Task: estimate the CCSD(T) with measured sublimation enthalpies result for the reaction 2 MoOF4(g) + B2H6(g) → Mo(s) + MoO2F2(g) + 2 BF3(g) + 3 H2(g).
Answer: heat of reaction at 298 K (ΔH) -6.92 eV

Task: estimate the ωB97M-V with measured sublimation enthalpies result for the reaction Rh(C2H4)2(acac)(g) + 3 Zn(C2H5)2(g) → Rh(s) + 3 Zn(g) + 19/2 C2H4(g) + 2 CO(g) + 7/2 H2(g) (acac: acetylacetonate) (remark: this method missed its lab check).
Answer: heat of reaction at 298 K (ΔH) 8.09 eV

Q: What does ωB97M(2) with measured sublimation enthalpies give for the reaction Ru(acac)3(g) + 9 (CH3)2NNH2(g) → Ru(s) + 9 CH3NCH2(g) + 9 HCN(g) + 6 CO(g) + 39/2 H2(g) (acac: acetylacetonate) (remark: the same calculation in ωB97M-V missed its lab check)?
A: The heat of reaction at 298 K (ΔH) is 17.48 eV.

Task: estimate the CCSD(T) with measured sublimation enthalpies and rev-vdW-DF2's formation energy of the solid result for the reaction 3 IrCl(CO)3(g) + 13/2 SiH4(g) → Ir3Si5(s) + 3/2 SiCl2(g) + 9 CO(g) + 13 H2(g).
Answer: heat of reaction at 298 K (ΔH) -2.44 eV

Task: estimate the CCSD(T) with measured sublimation enthalpies result for the reaction Ir(acac)(CO)2(g) + 19/4 O2(g) → Ir(s) + 3 CO2(g) + 4 CO(g) + 7/2 H2O(g) (acac: acetylacetonate).
Answer: heat of reaction at 298 K (ΔH) -18.81 eV

Task: estimate the ωB97M(2) with measured sublimation enthalpies and rev-vdW-DF2's formation energy of the solid result for the reaction MoH2Cp2(g) + Si2Cl6(g) + 3 H2(g) → MoSi2(s) + 2 CpH(g) + 6 HCl(g) (remark: the same calculation in ωB97M-V missed its lab check).
Answer: heat of reaction at 298 K (ΔH) 3.05 eV

Task: estimate the ωB97M-V with measured sublimation enthalpies and rev-vdW-DF2's formation energy of the solid result for the reaction Co(CH2CHCH2)(CO)3(g) + 2 SiH3CH3(g) → CoSi2(s) + 3/2 C2H4(g) + C2H2(g) + 3 CO(g) + 9/2 H2(g) (remark: this method missed its lab check).
Answer: heat of reaction at 298 K (ΔH) 2.24 eV

Task: estimate the ωB97M(2) with measured sublimation enthalpies and rev-vdW-DF2's formation energy of the solid result for the reaction Ni(CH2CHCH2)Cp(g) + Si2H6(g) → NiSi2(s) + 4 C2H2(g) + 4 H2(g) (remark: the same calculation in ωB97M-V missed its lab check).
Answer: heat of reaction at 298 K (ΔH) 6.95 eV